| Formula | System | Functional | Remark | Result |
|---|---|---|---|---|
| polar orthorhombic (Pca21) ZrO2 with Sr on 3.12% of the cation sites and compensating vacancies on 1.56% of the O sites | (001) film at -3% biaxial strain, one quasi-random Zr31SrO63 cell | r2SCAN+rVV10 | - | mean Born charge of strontium 2.69 e; mean Born charge of zirconium 5.35 e; mean Born charge of oxygen -2.68 e |
| vacancy-compensated Sr-doped Hf$_{0.5}$Zr$_{0.5}$O$_2$ (monoclinic, P21/c) with 3.12% Sr on cation sites and 1.56% vacancies on O sites | coherent with the (111) plane of the polar phase at +1% biaxial strain, in its own most stable orientation, one SQS supercell (Zr$_{16}$Hf$_{15}$SrO$_{63}$) | r2SCAN+rVV10 | - | mean Born charge of strontium 2.68 e; mean Born charge of hafnium 5.18 e; mean Born charge of zirconium 5.25 e; mean Born charge of oxygen -2.61 e |
| polar orthorhombic (Pca21) ZrO2 with Sr on 6.25% of the cation sites and compensating vacancies on 3.12% of the O sites | (001) film at 0% biaxial strain, one quasi-random Zr30Sr2O62 cell | r2SCAN+rVV10 | - | mean Born charge of strontium 2.64 e; mean Born charge of zirconium 5.32 e; mean Born charge of oxygen -2.66 e |
| tetragonal (P42/nmc) Hf0.5Zr0.5O2 with Sr on 6.25% of the cation sites and compensating vacancies on 3.12% of the O sites | clamped to the polar phase's (111) plane at +2% biaxial strain, in its own lowest orientation, one quasi-random Hf15Zr15Sr2O62 cell | r2SCAN+rVV10 | the tetragonal cell is distorted, and is tetragonal only on average | mean Born charge of strontium 2.56 e; mean Born charge of hafnium 5.19 e; mean Born charge of zirconium 5.32 e; mean Born charge of oxygen -2.62 e |
| polar orthorhombic (Pca21) ZrO2 with Sr on 6.25% of the cation sites and Mo on 6.25% of the cation sites | stress-free, one quasi-random Zr28Sr2Mo2O64 cell | r2SCAN+rVV10 | - | mean Born charge of strontium 2.64 e; mean Born charge of zirconium 5.42 e; mean Born charge of molybdenum 6.41 e; mean Born charge of oxygen -2.65 e |
| polar orthorhombic Hf$_{0.5}$Zr$_{0.5}$O$_2$ (space group 29) with cation-site Sr at 9.38% and compensating O vacancies on 4.69% of the O sublattice | cell and ions relaxed to zero stress, single Zr$_{15}$Hf$_{14}$Sr$_3$O$_{61}$ SQS cell | r2SCAN+rVV10 | - | mean Born charge of strontium 2.61 e; mean Born charge of hafnium 5.16 e; mean Born charge of zirconium 5.27 e; mean Born charge of oxygen -2.61 e |